DFT results

crystal; case; functional; remark; segregation energy, E_seg = E(segregated) − E(most stable site in bulk Ir) [eV]
asymmetric coincidence boundary in fcc Ir (Σ27, 35.4°, (1 -4 1)∥(-11 -4 5)) with an C interstitial; site ranked 18 of 148 from the most stable by a learned potential, 1.06 solute atoms per nm²; DFT (PBEsol); not checked against measurements; -1.60